First-principles data

Q: What does r2SCAN meta-GGA give for trigonal Sc$_8$InSe$_6$S$_6$ in #164?
A: The modulus of rigidity (G) is 20 GPa and the modulus of elasticity is 48 GPa.

Task: estimate the r2SCAN meta-GGA result for monoclinic AgVMoTeO$_8$ in #14.
Answer: modulus of rigidity (G) 11 GPa and modulus of elasticity 31 GPa

Task: estimate the r2SCAN meta-GGA result for tetragonal VMo$_2$O$_6$ in #136.
Answer: modulus of rigidity (G) 126 GPa and modulus of elasticity 325 GPa

Q: What does r2SCAN meta-GGA give for rhombohedral CaYHf$_3$N$_5$ in #160?
A: The modulus of rigidity (G) is 152 GPa and the modulus of elasticity is 367 GPa.

Task: estimate the r2SCAN meta-GGA result for hexagonal Zr$_2$CO in #194.
Answer: modulus of rigidity (G) 114 GPa and modulus of elasticity 289 GPa

Task: estimate the DFT (PBEsol) result for cubic Ru$_{10}$Ir$_{17}$ in #216.
Answer: modulus of rigidity (G) 245 GPa and modulus of elasticity 603 GPa

Q: What does r²SCAN+rVV10 give for rhombohedral Cs$_3$(CO$_3$)Cl in #167?
A: The modulus of rigidity (G) is 9 GPa and the modulus of elasticity is 23 GPa.

Q: What does r2SCAN meta-GGA give for tetragonal CaY$_4$O$_4$TeF$_4$ in #123?
A: The modulus of rigidity (G) is 51 GPa and the modulus of elasticity is 131 GPa.

Task: estimate the r²SCAN+rVV10 result for Na2Ba3HgPo2Te2 in P4/nmm.
Answer: modulus of rigidity (G) 12 GPa and modulus of elasticity 32 GPa

Task: estimate the r2SCAN meta-GGA result for matlockite-type CaClF.
Answer: modulus of rigidity (G) 30 GPa and modulus of elasticity 75 GPa

Task: estimate the DFT (PBEsol) result for monoclinic Zr$_4$O$_5$N$_2$ in #12.
Answer: modulus of rigidity (G) 52 GPa and modulus of elasticity 139 GPa

Q: What does r2SCAN meta-GGA give for tetragonal MgMo$_3$ in #129?
A: The modulus of rigidity (G) is 65 GPa and the modulus of elasticity is 167 GPa.

Task: estimate the r²SCAN+U result for wurtzite CoO.
Answer: modulus of rigidity (G) 35 GPa and modulus of elasticity 97 GPa
In experiments on CoO (cubic, Fm-3m), the shear modulus is 70 GPa (293 K, polycrystal average from single-crystal data) and the Young's modulus is 186 GPa (polycrystal, 293 K, isotropic average from single-crystal data).

Task: estimate the DFT (PBEsol) result for orthorhombic IrTa$_3$W$_2$CN$_3$ in #25.
Answer: modulus of rigidity (G) 231 GPa and modulus of elasticity 571 GPa

Task: estimate the r2SCAN meta-GGA result for PrWN₃ in R3c, #161.
Answer: modulus of rigidity (G) 61 GPa and modulus of elasticity 165 GPa

Task: estimate the r2SCAN meta-GGA result for monoclinic ordered Cd$_{0.5}$Zn$_{0.5}$P$_2$ in #7.
Answer: modulus of rigidity (G) 37 GPa and modulus of elasticity 95 GPa